Calculated properties

## tetragonal (P42/nmc) Hf0.5Zr0.5O2 with Ba on 6.25% of the cation sites and compensating vacancies on 3.12% of the O sites, clamped to the polar phase's (001) plane at 0% biaxial strain, in its own lowest orientation, one quasi-random Hf15Zr15Ba2O62 cell
r²SCAN+rVV10 results
remark: the tetragonal cell is distorted, and is tetragonal only on average
mean Z* of Ba: 2.84 e
mean Z* of Hf: 5.22 e
mean Z* of Zr: 5.31 e
mean Z* of O: -2.64 e

## barium-doped HfO2 in the polar Pca2_1 phase, Ba on 6.25% of cation sites with compensating V_O on 3.12% of O sites, (001) film at -2% biaxial strain, one quasi-random Hf30Ba2O62 cell
r²SCAN+rVV10 results
mean Z* of Ba: 2.88 e
mean Z* of Hf: 5.16 e
mean Z* of O: -2.59 e